We ran HSE06@PBE on a neutral Te antisite on the Ge site (site 2 of 4) in monoclinic Sn4Ge4Se7Te (Pm) (simulation box of 32 atoms) and found that its theoretical widest gap near the Fermi level is 0.535 eV and its theoretical gap between filled and empty levels is 0.535 eV.
We ran DFT (LDA) on a neutral Si-on-Ge antisite in SiGeO4 (Cmmm) (24-atom cell) and found that its theoretical widest gap near the Fermi level is 2.595 eV and its theoretical gap between filled and empty levels is 2.595 eV.
We ran revPBE on a 2D sheet of MoW2S6 and found that its theoretical widest gap near the Fermi level is 1.735 eV and its theoretical gap between filled and empty levels is 1.735 eV.
We ran HSE06@PBE on a neutral Hf interstitial in MgHfTa2O8 (C2) (24-atom cell) and found that its theoretical widest gap near the Fermi level is 2.946 eV and its theoretical gap between filled and empty levels is 0.091 eV.
When a neutral S vacancy (next to 1 Cd and 3 Zn) in trigonal Zn2CdMgS4 (P3m1) (simulation box of 32 atoms) is calculated with HSE06@PBE, the theoretical widest gap near the Fermi level is 2.192 eV and the theoretical gap between filled and empty levels is 2.192 eV.
We ran DFT-HSE06 on trigonal SnTiS3Se (P3m1) (biaxially strained by +1.6% in the (0001) plane) and found that its theoretical widest gap near the Fermi level is 0.776 eV and its theoretical gap between filled and empty levels is 0.776 eV.
When a Cl-on-S substitution (site 2 of 3) in trigonal SnZrS3Se (P3m1) (1 of 12 replaced) is calculated with r²SCAN+rVV10, the theoretical widest gap near the Fermi level is 1.085 eV and the theoretical gap between filled and empty levels is 0.000 eV.
We ran DFT (LDA) on tetragonal Al5P2As3 (I-4m2) and found that its theoretical widest gap near the Fermi level is 1.336 eV and its theoretical gap between filled and empty levels is 1.336 eV.
When BaSnS2 (P21/c) is calculated with optB88-vdW, the theoretical widest gap near the Fermi level is 1.685 eV and the theoretical gap between filled and empty levels is 1.685 eV. Experiment gives it a band gap of 2.4 eV (monoclinic).
When a neutral interstitial Cu atom in trigonal Mo2S3Te (P3m1) (simulation box of 24 atoms) is calculated with vdW-DF, the theoretical widest gap near the Fermi level is 0.319 eV and the theoretical gap between filled and empty levels is 0.000 eV.
When ScGe2SbTe5 (P3m1) is calculated with r²SCAN+rVV10, the theoretical widest gap near the Fermi level is 0.424 eV and the theoretical gap between filled and empty levels is 0.424 eV.
When a Ba-on-K substitution (6-fold site) in orthorhombic K2Rb2OBr2 (Imm2) (doped with 10% barium) is calculated with DFT-PBE, the theoretical widest gap near the Fermi level is 0.722 eV and the theoretical gap between filled and empty levels is 0.000 eV.
When a Zn-on-Bi substitution in a sheet of Bi2Te3 (doped with 25% zinc) is calculated with TPSS, the theoretical widest gap near the Fermi level is 1.214 eV and the theoretical gap between filled and empty levels is 0.000 eV.
When a 2D sheet of CrOCl is calculated with vdW-DF-C09, the theoretical widest gap near the Fermi level is 0.663 eV and the theoretical gap between filled and empty levels is 0.663 eV.
We ran DFT-PBE on a neutral Al vacancy in tetragonal AlScN2 (P-4m2) (simulation box of 32 atoms) and found that its theoretical widest gap near the Fermi level is 2.406 eV and its theoretical gap between filled and empty levels is 0.174 eV.
When a Sn-on-Ge substitution in orthorhombic CoMgGeO4 (Imma) (1 of 4 replaced) is calculated with DFT-HSE06 (remark: doubtful), the theoretical widest gap near the Fermi level is 3.133 eV.
We ran DFT (LDA) on a neutral N vacancy (site 8 of 8) in monoclinic ZrGe2Si3N8 (Pm) (simulation box of 42 atoms) (remark: doubtful: the moment doesn't fit the electron count, so bands are partly filled on this k-mesh) and found that its theoretical widest gap near the Fermi level is 0.920 eV and its theoretical gap between filled and empty levels is 0.000 eV.
We ran WC on orthorhombic SnGeSi2O8 (Immm) and found that its theoretical widest gap near the Fermi level is 2.255 eV and its theoretical gap between filled and empty levels is 2.255 eV.
We ran HSE06@PBE on a Ga-on-In substitution in cubic InAl3N4 (P-43m) (1 of 4 replaced) and found that its theoretical widest gap near the Fermi level is 3.761 eV and its theoretical gap between filled and empty levels is 3.761 eV.
We ran DFT-HSE06 on a 2D sheet of HfS2 and found that its theoretical widest gap near the Fermi level is 2.128 eV and its theoretical gap between filled and empty levels is 2.128 eV.
When Ga substituting for C (site 1 of 2) in SnC3O8 (C2) (1 in 6) is calculated with DFT (LDA), the theoretical widest gap near the Fermi level is 1.819 eV and the theoretical gap between filled and empty levels is 0.366 eV.
We ran DFT-HSE06 on a Si-on-N substitution (next to 6 Al) in cubic Al3ScN4 (Pm-3m) (1 of 16 replaced) (remark: doubtful) and found that its theoretical widest gap near the Fermi level is 1.015 eV.
When a neutral Cu antisite on the In site in trigonal AlInCu2O4 (P-3m1) (simulation box of 32 atoms) is calculated with DFT-PBEsol (remark: doubtful: the moment doesn't fit the electron count, so bands are partly filled on this k-mesh), the theoretical widest gap near the Fermi level is 0.561 eV and the theoretical gap between filled and empty levels is 0.000 eV.
When orthorhombic AlInPAs (Pmm2) is calculated with DFT-r2SCAN, the theoretical widest gap near the Fermi level is 1.495 eV and the theoretical gap between filled and empty levels is 1.495 eV.